FeAl (Pm-3m) (+2.4% biaxial strain in the (001) plane, other dimensions held) was studied in LDA, where its net magnetic moment μ equals 0.36 μ_B/atom.